β-SiC, B_{C}, lowest-energy configuration for each charge state by HSE06 (remark: the spin is unsure; a charge isn't stable at this strain; not checked against measurements) => transition level above the valence band top at +2% biaxial strain in the (001) plane in the most favourable orientation (+1/0) -0.015 eV
diamond cubic Si (Fd-3m), N on Si's site next to interstitial O, in its lowest form at each charge by HSE06 (remark: a charge isn't stable at this strain) => transition level above the valence band top at +2% biaxial strain in the (001) plane in the most favourable orientation (0/-1) 0.827 eV